Computed values

Rh2Ti2AsP (#115) by SevenNet-0 (machine-learned potential) → average volume per atom 17 A^3/atom
Hg2SeTe (P3m1), +2.25% uniaxial strain along [1-100] by PBEsol → average volume per atom 32 A^3/atom
Sc4As3S (#65) by WC → DOS within ~0.4 eV of E_F 0.272 states/eV per atom
RuIr (P3m1) by PBEsol → out-of-plane (c-axis) ρλ product 7.892 10⁻¹⁶ Ω m²